[DFT-LDA] high quartz (SiO₂) (remark: doubtful: it includes the strain energy of another functional's geometry): relative energy vs. the P6322 polymorph = -3.43 meV atom⁻¹